DFT-HSE06 run on Br1 In2 Sb1, nanosheet, at the lattice parameters of In₂SbCl finished: theoretical band gap = 1.67 eV
HSE06@PBE run on Si5 Sn1 in C2/m, (100) biaxial strain, ε = +3% finished: theoretical band gap = 0.75 eV